Compound, Symmetry, Functional, Result
PbTcI₆, "C2/m, #12", r2SCAN+rVV10, total magnetic moment per atom 0.00 μB/atom
Y5BiSb4, R-3m, r2SCAN+rVV10, ε2 at 3 eV excluding the intraband (Drude) term 11; ε2 at 5 eV excluding the intraband (Drude) term 10
AgGa₂Al₃, "C2/m, #12", DFT-r2SCAN, V/N 16.5 Å^3/atom
C4H3KO4, Pbcm, r2SCAN+rVV10, Bader partial charge averaged over K sites 0.89 e; Bader partial charge averaged over H sites 0.27 e; Bader partial charge averaged over C sites 0.83 e; Bader partial charge averaged over O sites -1.26 e